crystal  space group  functional  result
AsSe2  C2/m, No. 12  r2SCAN+rVV10  nearest neighbours (Se–Se) 2.36 Å; nearest neighbours (As–Se) 2.39 Å
MgAuAl intermetallic  P-62m, No. 189  DFT-r2SCAN  nearest neighbours (Au–Al) 2.60 Å; nearest neighbours (Mg–Au) 2.80 Å
PbBaSi3O9  P-6c2, No. 188  DFT-r2SCAN  nearest neighbours (Si–O) 1.61 Å; nearest neighbours (Pb–O) 2.14 Å; nearest neighbours (Ba–O) 2.75 Å
BaSn2 intermetallic  P-3m1, No. 164  DFT-r2SCAN  nearest neighbours (Sn–Sn) 2.95 Å; nearest neighbours (Ba–Sn) 3.52 Å
MgCrZn4 intermetallic  F-43m, No. 216  DFT-r2SCAN  nearest neighbours (Zn–Zn) 2.52 Å; nearest neighbours (Cr–Zn) 2.96 Å; nearest neighbours (Mg–Zn) 2.96 Å
C10H9Cl2HgN3  P-1, No. 2  r2SCAN+rVV10  nearest neighbours (N–H) 1.02 Å; nearest neighbours (C–H) 1.08 Å; nearest neighbours (C–N) 1.34 Å; nearest neighbours (Hg–N) 2.33 Å; nearest neighbours (H–Cl) 2.35 Å; nearest neighbours (Hg–Cl) 2.45 Å
La4CoSb (lanthanum cobalt antimonide)  P21/m, No. 11  DFT-r2SCAN  nearest neighbours (La–Co) 2.50 Å; nearest neighbours (La–Sb) 3.34 Å
Al2MgSi6O16  P1, No. 1  DFT-r2SCAN  nearest neighbours (Si–O) 1.57 Å; nearest neighbours (Al–O) 1.70 Å; nearest neighbours (Mg–O) 2.01 Å
Ba5H4S2  R-3m, No. 166  r2SCAN+rVV10  nearest neighbours (Ba–H) 2.61 Å; nearest neighbours (Ba–S) 3.19 Å
CeNbO4  I41/a  r2SCAN+U  nearest neighbours (Nb–O) 1.87 Å; nearest neighbours (Ce–O) 2.47 Å
α-sodium metavanadate  -  DFT-r2SCAN  nearest neighbours (V–O) 1.63 Å; nearest neighbours (Na–O) 2.31 Å
Sr6PN2  R-3, No. 148  r2SCAN+rVV10  nearest neighbours (Sr–N) 2.58 Å; nearest neighbours (Sr–P) 3.00 Å
Fr2HoAgBr6 (francium holmium silver bromide)  Fm-3m, No. 225  r2SCAN+rVV10  nearest neighbours (Ho–Br) 2.76 Å; nearest neighbours (Ag–Br) 2.82 Å; nearest neighbours (Fr–Br) 3.95 Å
Mo6LaSe4S4  P1, No. 1  DFT-r2SCAN  nearest neighbours (Mo–S) 2.40 Å; nearest neighbours (Mo–Se) 2.56 Å; nearest neighbours (La–S) 2.83 Å
Na3GaRh2O6  C2/m  DFT-r2SCAN  nearest neighbours (Ga–O) 2.03 Å; nearest neighbours (Rh–O) 2.07 Å; nearest neighbours (Na–O) 2.35 Å
Sr5Ir2Ga5 intermetallic  C2/m, No. 12  DFT-r2SCAN  nearest neighbours (Ir–Ga) 2.44 Å; nearest neighbours (Ga–Ga) 2.99 Å; nearest neighbours (Sr–Ir) 3.17 Å; nearest neighbours (Sr–Ga) 3.25 Å
AgAu5 intermetallic  P4/mmm, No. 123  DFT-r2SCAN  nearest neighbours (Ag–Au) 2.91 Å; nearest neighbours (Au–Au) 2.91 Å
La2PtSi (lanthanum platinum silicide)  Amm2, No. 38  DFT-r2SCAN  nearest neighbours (Pt–Si) 2.67 Å; nearest neighbours (La–Pt) 3.13 Å; nearest neighbours (La–Si) 3.14 Å
C38H32F2N2Si2  P-1  r2SCAN+rVV10  nearest neighbours (H–C) 1.08 Å; nearest neighbours (N–N) 1.26 Å; nearest neighbours (C–C) 1.38 Å; nearest neighbours (Si–F) 1.62 Å
KAgHgCl4 (potassium silver mercury chloride)  P21/m, No. 11  r2SCAN+rVV10  nearest neighbours (Hg–Cl) 2.43 Å; nearest neighbours (Ag–Cl) 2.54 Å; nearest neighbours (K–Cl) 3.06 Å
rhodium(III) iodide  C2/m, No. 12  r2SCAN+rVV10  nearest neighbours (Rh–I) 2.67 Å
Ba2Ca intermetallic  I4/mmm, No. 139  DFT-r2SCAN  nearest neighbours (Ba–Ca) 4.16 Å
KNaCuBr4  P21/m  r2SCAN+U+rVV10  nearest neighbours (Cu–Br) 2.35 Å; nearest neighbours (Na–Br) 2.89 Å; nearest neighbours (K–Br) 3.18 Å
MgCuAl intermetallic  Amm2, No. 38  DFT-r2SCAN  nearest neighbours (Cu–Al) 2.51 Å; nearest neighbours (Mg–Cu) 2.84 Å